Calculated properties

| formula | space group | system | functional | remark | result |
|---|---|---|---|---|---|
| AsP3Sn2Zn2(100) surface | C2, no. 5 | outermost layer half a plane of AsP, subsurface ZnSn | r²SCAN | - | average surface energy 0.80 J/m2; onset of empty surface states below the bulk CB edge 0.29 eV; mean tensile surface stress τ (in-plane average) 1.1 N/m |
| C (carbon) | Fd-3m, no. 227 | iron interstitial (Fe_i) | DD-RSH-CAM | - | emission linewidth at 300 K for electron capture by the +1 charge state 0.26 eV |
| normal spinel magnesium indium sulfide | - | self-trapped hole polaron | r²SCAN | - | self-trapping energy E_ST 0.09 eV; level position above the VBM 0.41 eV; lattice deformation energy 0.32 eV |
| Ga2InN3 | Cmc2_1, no. 36 | indium on the gallium site (In_Ga), atomic chemical potentials pinned by the products of host decomposition | r²SCAN with HSE06 band edges | - | formation energy with the Fermi level at midgap 0.39 eV |
| 3C-IrO3Sr | - | dilute-limit Bi incorporation | r²SCAN | it replaces Sr | E_sol at the solubility limit 0.62 eV; ΔV 0.8 Å³ per solute atom |
| monoclinic barium disilicate(001) surface | - | outermost layer half a plane of Ba, subsurface O, from the bulk band edges | r²SCAN | - | valence band maximum below the vacuum level 5.22 eV |
| HLaPo | P-6m2, no. 187 | strontium-on-lanthanum substitution (Sr_La), defect formation energy minimized over growth conditions | r²SCAN with HSE06 band edges | further charges may be stable | formation energy with the Fermi level at midgap 1.57 eV |
| CuLaMgS3(100) surface | P2_1/m, no. 11 | outermost layer S, subsurface Mg, from the bulk band edges | r²SCAN | - | valence band maximum below the vacuum level 5.52 eV |
| ClO3SeSm | Pnma, no. 62 | fluorine-on-oxygen substitution (F_O), Wyckoff 4c, x = 0.25, y = 0.25, z = 0.81 | r²SCAN with HSE06 band edges | further charges may be stable; 4f levels left out | transition level ε(+1/0) measured from the VBM 2.77 eV; transition level ε(+1/0) measured down from the CBM 3.27 eV; transition level ε(0/−1) measured from the VBM 3.34 eV; transition level ε(0/−1) measured down from the CBM 2.70 eV |
| monoclinic HfO2 | P21/c | Sr on Hf's site | HSE | - | metastable transition level ε(−1/−2) measured from the VBM 1.08 eV; metastable transition level ε(−1/−2) measured down from the CBM 4.60 eV |
| BaF4OTi(010) surface | Pbcm, no. 57 | outermost layer 3 F, subsurface Ba, from the bulk band edges | r²SCAN | - | E_vac − E_CBM 2.89 eV |
| CuO8Pd3 | C2/m, no. 12 | - | r²SCAN+rVV10 | - | depth of the monolayer conduction band minimum below the vacuum level 7.61 eV; geometric thickness of one layer (without vdW radii) 2.07 Å; interlayer spacing in the crystal 4.24 Å; shortest interlayer contact 2.86 Å |
| Ac3Cl3NbO6 | P2_1/m, no. 11 | - | r²SCAN | - | net spin moment with SOC 0.99 μB per formula unit |
| BaIr2O6 | P-31m | - | r²SCAN | - | magnetic moment per atom 0.00 Bohr magnetons per atom |
| AgMg2AlSe4 | I-42m | Sr on Ag's site | HSE | - | transition level ε(+1/0) measured from the VBM 2.86 eV; transition level ε(+1/0) measured down from the CBM 0.05 eV |
| Zn0.875Mg0.125TiO3 | R-3, no. 148 | disordered solid solution | r²SCAN | - | mean atomic volume 10.3 Å³/atom |